| Formula | Symmetry | System | Functional | Remark | Result |
|---|---|---|---|---|---|
| one W adatom on free-standing monolayer 1H-MoS2 with a 21.8° pentagon/heptagon tilt grain boundary (Mo-Mo bonded) | - | - | rev-vdW-DF2 on r²SCAN+rVV10 geometries | not checked against measurements; leaving the opening costs more | out-of-plane migration barrier through the layer, starting at the deepest site 0.54 eV |
| the gas-phase reaction RuCp2 + HF → RuCpF + CpH | - | - | PBE0-D3(BJ) | not checked against measurements | enthalpy of reaction at 298 K 257.0 kJ/mol; entropy change of the reaction at 298 K and 1 bar 70 J/(mol K) |
| TaN(100) (cubic, clean, distorted) | - | intact adsorbed SiMe3(NMe2), coverage 0.65 per nm² | r²SCAN on r²SCAN+rVV10 geometries | the thin slab distorts; the surface is metastable, as it has a lower form; at best metastable, as a reacted form is lower | work function after adsorption 2.43 eV |
| dissociative attachment process e + SO2Br → Br⁻ + SO2 in the gas phase | - | - | B2GP-PLYP-D3(BJ)//ωB97X-D3(BJ) | not checked against measurements | thermochemical threshold Eth(0 K) -3.26 eV |
| formation of acac* and Si(CH3)2* from Si(CH3)2(OC(CH3)(CHC(CH3)(O)))* on the (110) surface of molybdenum | - | acac: acetylacetonate | harmonic transition-state theory on RPBE//rev-vdW-DF2 | - | log10 of the forward rate constant in s⁻¹ at 200 °C 12.4; log10 of the forward rate constant in s⁻¹ at 300 °C 12.5; log10 of the forward rate constant in s⁻¹ at 400 °C 12.6; log10 of the backward rate constant in site⁻¹ s⁻¹ at 300 °C and unit coverages 7.0 |
| Si(100)-(2×1) fully covered by NH2–Si–Si–H dimers, all oriented the same way within the row | - | etch step (*Si)2(*SiH)Si(NH2) + HF(g) → (*Si)2(*SiH)SiF + NH3(g) (HF replacing NH2), 1.18 nm² cell | transition-state theory on HSE06-D3(BJ)//r²SCAN+rVV10 with a CCSD(T) cluster correction | r2SCAN+rVV10 missed its lab check on barriers | log10 of the rate of passage through the TS in s⁻¹ per free site from the gas-phase reactant at 1 Torr and 25 °C 2.8; log10 of the rate of passage through the TS in s⁻¹ per free site from the gas-phase reactant at 1 Torr and 250 °C 2.5; log10 of the rate of passage through the TS in s⁻¹ per free site from the gas-phase reactant at 1 Torr and 600 °C 2.3; log₁₀[k(25 °C)/s⁻¹] for reaction from the adsorbed complex 3.1; log₁₀[k(250 °C)/s⁻¹] for reaction from the adsorbed complex 7.1; log₁₀[k(600 °C)/s⁻¹] for reaction from the adsorbed complex 9.2 |
| Ge(100)-(2×1), with one H on each dimer atom | - | reaction Ge-H* + SiH3Me → Ge-SiH2Me* + H2 (SiH3Me = methylsilane), 1.28 nm² cell | optB88-vdW//r²SCAN+rVV10 | not checked against measurements; other bonds change too | reaction energy from the separated reactants to the adsorbed products -0.51 eV; reaction energy between isolated reactants and isolated products -0.45 eV; byproduct desorption energy, E_des 0.06 eV |
| gas-phase dipolar dissociation e⁻ + FeBr2(CO) → FeBr2⁻ + CO⁺ + e⁻ | - | - | CCSD(T)//ωB97X-D3(BJ) | not checked against measurements | thermochemical threshold Eth(0 K) 12.45 eV |
| α-Si3N4 | P31c | interstitial Zn | r²SCAN with HSE06 band edges | a lower state may be missing; the guest may have taken a host atom's site; an unsure finite-size correction; the carriers may be the host's own; a charge may not be stable; the host's gap may be too narrow | transition level ε(3-/4-) measured from the VBM 5.80 eV; transition level ε(3-/4-) measured down from the CBM 0.33 eV |
| free pair of neutral nitrogen and indium atoms | - | lowest electronic state found, relative to the separate atoms | scalar-relativistic CCSD(T) | not checked against measurements | two-body interaction energy at 1.6 Å separation 1.097 eV; two-body interaction energy at 1.8 Å separation -0.788 eV; two-body interaction energy at 2 Å separation -1.452 eV |
| fragmentation of adsorbed CH3NC(CH2)N into CH2CN and CH3N adspecies on Al-terminated RuAl(100) | - | - | optB88-vdW//rev-vdW-DF2 | the same calculation in rev-vdW-DF2 missed its lab check | activation energy (Ea) relative to the adsorbed reactant state 1.26 eV |
| amorphous indium gallium zinc oxide with an atomic ratio of In:Ga:Zn = 1:1:4 | - | O atom (bonded to 1 Ga and 3 Zn; 3.83 Å from the defect) at interstitial H (charge +1; as a hydroxyl; nearest metals Ga at 2.5 Å, Zn at 2.5 Å, Zn at 2.5 Å, Zn at 2.6 Å and Zn at 2.9 Å) | r2SCAN | such values missed their lab check; a learned potential made the glass | ¹⁷O QCC (C_Q) 2.36 MHz; electric field gradient asymmetry parameter 0.13 |
| an adlayer of SiH3 on Si-terminated C54-TiSi2(111) | - | 1.36 nm² cell | rev-vdW-DF2 | not checked against measurements; lies above a mixture of thinner and denser layers in rev-vdW-DF2 | mean reaction energy per adsorbate for forming the adlayer from SiH4(g) and H2(g), at 5.9 nm⁻² -0.30 eV |
| InGaZnO4 (IGZO) | P2/m | Zn-on-In antisite (Zn_In), Ga and Zn ordered in rows, charge 0, spin 1/2, on the In site with 6 O at a mean 2.19 Å, about C2h symmetry, nucleus: Zn with 4 O at 1.97 to 2.00 Å, 2.0 Å from the atom with the most spin, mean of 4 alike | DD-PBE0 on HSE06 geometries | the isotropic part lacks core polarization | ⁶⁷Zn isotropic hyperfine interaction A_iso -9.39 MHz; b(⁶⁷Zn) (hyperfine convention A∥ = a + 2b) 1.27 MHz |
| an extra K atom in amorphous InGaZnO4 | - | Fermi level at mid-gap | PBEsol on r²SCAN geometries | not checked against measurements; a learned potential made the glass | most stable charge state 1 e |
| the gas-phase dissociative ionization e⁻ + iPrCp → C5H4 (SMILES [C]1C=CC=C1) + iPr⁺ + 2 e⁻ | - | parent molecule: isopropylcyclopentadienyl radical | ωB97M-V//ωB97X-D3(BJ) | not checked against measurements | thermochemical threshold Eth(0 K) 11.60 eV |
| free pair of neutral sodium and indium atoms | - | lowest electronic state found, spin-unrestricted | scalar-relativistic r²SCAN | - | 2M_S at R = 0.2 Å 0.00; 2M_S at R = 0.25 Å 0.00; 2M_S at R = 0.3 Å 0.00; 2M_S at R = 0.35 Å 0.00; 2M_S at R = 0.4 Å 2; 2M_S at R = 0.45 Å 0.00 |
| PbAgLu | P-62m | r2SCAN structure | HSE06 + Boltzmann transport with a constant mean free path | the same calculation in r2SCAN missed its lab check; so anisotropic that a polycrystal's value can lie far from the mean | ordinary RH at 295 K (H ∥ a, low-field limit, negative if electron-like) -42.7 ×10⁻¹⁰ m³/C; 295 K low-field ordinary Hall coefficient (B along c, electrons negative, holes positive) 91.1 ×10⁻¹⁰ m³/C; ordinary RH at 295 K (low-field limit, directional average, negative if electron-like) 1.92 ×10⁻¹⁰ m³/C |
| gas-phase EI fragmentation pathway SnOBr + e⁻ → SnBr + O⁺ + 2e⁻ | - | - | r²SCAN-D4//ωB97X-D3(BJ) | not checked against measurements | thermochemical threshold Eth(0 K) 17.25 eV |
| HfF4(100) with an extra HfF4 formula unit | - | reaction Hf* + 4 F* + 2 NH3(g) → HfF4(NH3)2(g) at the added Hf atom (originally bonded to 6 F), 1.52 nm² cell | r²SCAN+rVV10 | not checked against measurements | ΔE_rxn per atom removed (overall reaction) 0.07 eV |
| OH-terminated amorphous Al2O3 (7.2 OH nm⁻²) | - | isopropanol adsorbed, 1.11 nm² cell | transition-state theory on HSE06-D3(BJ)//r²SCAN+rVV10 | not checked against measurements; one patch of a glass that a learned potential made; the slab has a lower form | kB T² d ln k_des/dT for molecular desorption at 250 °C 1.06 eV; log10 of the rate constant for non-dissociative desorption in s⁻¹ at 150 °C 4.6; log10 of the rate constant for non-dissociative desorption in s⁻¹ at 250 °C 7.0; log10 of the rate constant for non-dissociative desorption in s⁻¹ at 350 °C 8.6; log10 of the rate constant for non-dissociative desorption in s⁻¹ at 450 °C 9.8 |
| amorphous TiO2 with 4.1 OH per nm², carrying the product of O-H* + Ru(EtCp)2 → O-Ru(EtCp)* + EtCpH | - | reaction Ru(EtCp)* + H2 → RuH* + EtCpH, 1.46 nm² cell | optB88-vdW//r²SCAN+rVV10 | not checked against measurements; a lower path may exist; includes a rearrangement of the surface; one patch of a glass that a learned potential made; the adsorbed molecule has a nearly broken bond; the saddle may be that of another motion | Ea from the adsorbed state 3.99 eV |
| the gas-phase ligand exchange Ni(CH2CHCH2)Cp + AlH3 → NiHCp + AlH2(CH2CHCH2) | - | - | ωB97X-D3(BJ) | - | transition-state entropy at 298 K and 1 bar (relative to the separated reactants, triplet path, step 1 of 2) -139.1 J/(mol K); zero-point contribution to the transition-state enthalpy (relative to the separated reactants, triplet path, step 1 of 2) 7.5 kJ/mol |
| amorphous In-Ga-Zn oxide (In:Ga:Zn = 4:1:1) | - | O atom (bonded to 4 In; 3.38 Å from the defect) at an O vacancy (charge +2; the missing O was bonded to 3 In and 1 Ga; nearest metals In at 2.2 Å, In at 2.4 Å, Ga at 2.6 Å, In at 2.8 Å and In at 3.8 Å) | r2SCAN | such values missed their lab check; a learned potential made the glass | ¹⁷O QCC (C_Q) -2.51 MHz; electric field gradient asymmetry parameter 0.65 |
| NiScSi3 | Cmmm | r2SCAN structure, axes c < a < b | r²SCAN + Boltzmann transport with a constant relaxation time | this method missed its lab check on Hall coefficients for a constant mean free path; a component's sign depends on the scattering that is assumed; so anisotropic that a polycrystal's value can lie far from the mean | ordinary RH at 295 K (H ∥ a, low-field limit, negative if electron-like) -0.648 ×10⁻¹⁰ m³/C; normal Hall coefficient at 295 K (low field along b, negative for n-type conduction) 2.40 ×10⁻¹⁰ m³/C; 295 K low-field ordinary Hall coefficient (B along c, electrons negative, holes positive) 0.169 ×10⁻¹⁰ m³/C; ordinary RH at 295 K (low-field limit, directional average, negative if electron-like) 0.641 ×10⁻¹⁰ m³/C |
| gas-phase dissociation Ru(allyl)(CO)2 → Ru(CO)2 + allyl | - | - | ωB97M-V//ωB97X-D3(BJ) | not checked against measurements | bond dissociation energy (BDE) at 0 K 3.22 eV |
| N dangling-bond defect (two Si back bonds) near the nitrogen-incorporated SiO2/Si(001) interface | - | 1.9 Å into the amorphous SiO2 from interface 2, total charge -1, reaction: N-H + H in a bond of the channel → bare N + H2 | HSE06 + transition-state theory with a kT/h prefactor | one path at one site in one model; the bonds that change differ from those named; not checked against measurements | log10 of the forward rate constant (s⁻¹) from the ZPE-corrected barrier at 125 °C -0.9; log10 of the forward rate constant (s⁻¹) from the ZPE-corrected barrier at 400 °C 5.0 |
| LaF3(0001) | - | ligand transfer F* + Hacac → acac* + HF, which hands acac to a top La atom (originally bonded to 9 F), 1.33 nm² cell | transition-state theory on ωB97M-V//r²SCAN+rVV10 | r2SCAN+rVV10 missed its lab check on barriers; a higher saddle may lie on the way; a lower path may exist; other bonds change too; the products lie above the transition state | lg(r/s⁻¹) per free surface site at 250 °C, starting from the gas at a pressure of 1 Torr 2.8; lg(r/s⁻¹) per free surface site at 350 °C, starting from the gas at a pressure of 1 Torr 2.5; log10 of the rate coefficient in s⁻¹ for crossing the activation barrier from the adsorbed state, 150 °C 1.6; log10 of the rate coefficient in s⁻¹ for crossing the activation barrier from the adsorbed state, 250 °C 3.9; log10 of the rate coefficient in s⁻¹ for crossing the activation barrier from the adsorbed state, 350 °C 5.4 |
| ring-opening step cyclo[C(CHC)CHCHCHCH]* -> CHCHC(CHC)CHCH* on the Co(0001) surface | - | - | harmonic transition-state theory on r²SCAN+rVV10//rev-vdW-DF2 | the same calculation in rev-vdW-DF2 missed its lab check on barriers; its magnetic state may differ from rev-vdW-DF2's | log10 of the forward rate constant in s⁻¹ at 200 °C 3.8; log10 of the forward rate constant in s⁻¹ at 300 °C 5.4; log10 of the forward rate constant in s⁻¹ at 400 °C 6.5; lg(k_rev/s⁻¹) at 300 °C 8.4 |
| the Ni adatom on Si-terminated MnP-type NiSi(011) | - | ideal cut, lowest-energy termination | r2SCAN | not checked against measurements; uses lower magnetic states in which it wasn't relaxed | ν0 along [100] from the Vineyard formula 7.1 THz; magnitude of the imaginary phonon frequency at the diffusion saddle point, along [100] 3.1 THz |
| reaction Al(CH3CH(CH2)CH3)(dmap)* → Al(dmap)* + CH3CH(CH2)CH3* on Al-terminated θ-CuAl2(001) | - | dmap: 1-dimethylamino-2-propoxide | r²SCAN+rVV10//rev-vdW-DF2 | this method puts whole depositions too far uphill | ΔE of reaction with adsorbates at infinite separation 0.33 eV |
| Pca2₁ HfO2 with 6.25% La on cation sites, compensated by vacancies on 1.56% of O sites | - | (111) film at +1% biaxial strain, one quasi-random Hf30La2O63 cell, single domain, axis 1 the long one and 3 along the polarization as counted from fluorite | r²SCAN+rVV10 | not checked against measurements | d33,f (clamped film, out-of-plane) -2.43 pm/V |